First-principles data

| Crystal | Symmetry | System | Method | Result |
|---|---|---|---|---|
| GePb8C3 | P3m1 | -1% biaxial strain in the (0001) plane | r2SCAN+rVV10 | strain normal to the (0001) plane 0.343 % |
| WAu4 | I4/m | under uniaxial strain of -2% in the [100] direction | DFT-PBEsol | energy relative to the unstrained cell 1.467 meV/atom; uniaxial stress, positive in tension -1.372 GPa |